crystal; space group; system; theory; remark; result; experiment
Ba₃SrTi₄O₁₂(100) surface; I4mm; top layer a half-occupied layer of Ti₄O₈, then Ba₃SrO₄, from the bulk band edges; DFT (r2SCAN); -; EA 3.63 eV; -
ferroelectric SrBi₂Nb₂O₉; -; chromium replacing niobium (Cr_Nb); r2SCAN with HSE06 band edges; -; "unpaired-electron count n_unp at a net charge of +1 0.00; unpaired-electron count n_unp at a net charge of 0 1; unpaired-electron count n_unp at a net charge of -1 2; unpaired-electron count n_unp at a net charge of -2 3"; -
Zn2TiO4; P4322; O vacancy, site 8d at 0.02 0.26 0.25, in the growth that favours it most; r2SCAN with HSE06 band edges; further charges may be stable; "defect formation energy of the +2 charge state for EF at the valence band edge -4.19 eV; defect formation energy of the +1 charge state for EF at the valence band edge -1.05 eV; defect formation energy of the 0 charge state for EF at the valence band edge 1.42 eV"; -
BiAs3S6; P21/m; (10-1) surface, ending in As over S; r2SCAN+rVV10; -; displacement of surface arsenic atoms away from the middle of the slab -0.17 Å; -
CoPSe; Pbca; self-trapped electron; DFT (r2SCAN); no self-trapped carrier was found; stabilisation energy of the self-trapped state 0.00 eV; -
HfMo2O8; P-31c; O vacancy, site 12i at 0.16 0.5 0.13; r2SCAN+rVV10 with HSE06 band edges; further charges may be stable; "(+2/+1) charge transition level above the VBM 3.16 eV; (+2/+1) charge transition level below the CBM 1.51 eV"; -
AgSnO(AsO₄); C2/c; tin on the arsenic site (Sn_As), μi fixed by the host's decomposition phases; r2SCAN with HSE06 band edges; further charges may be stable; "defect formation energy of the 0 charge state for EF at the valence band edge 2.44 eV; defect formation energy of the -1 charge state for EF at the valence band edge 3.68 eV"; -
CrO₃; Ama2; lithium interstitial (Liᵢ), μi fixed by the host's decomposition phases; r2SCAN+rVV10 with HSE06 band edges; further charges may be stable; "defect formation energy of the +1 charge state for EF at the valence band edge -1.31 eV; defect formation energy of the 0 charge state for EF at the valence band edge 1.05 eV"; -
InSb; -; zirconium replacing indium (Zr_In); r2SCAN+rVV10 with HSE06 band edges; further charges may be stable; "(+1/0) charge transition level above the VBM 0.36 eV; (+1/0) charge transition level below the CBM 0.00 eV"; -
La2Rh; P-3m1; -; r2SCAN+rVV10; -; volume 32.9 A^3/atom; -
cristobalite-like GeSe2; I-42d; Sb on Ge's site; r2SCAN+rVV10 with HSE06 band edges; -; "(+1/0) charge transition level above the VBM 1.04 eV; (+1/0) charge transition level below the CBM 1.33 eV; (0/-1) charge transition level above the VBM 1.10 eV; (0/-1) charge transition level below the CBM 1.27 eV"; -
rock-salt SrO(110) surface; Fm3̄m; top layer SrO, then SrO, from the bulk band edges; DFT (r2SCAN); -; EA 0.14 eV; SrO (Fm-3m): electron affinity = 1 eV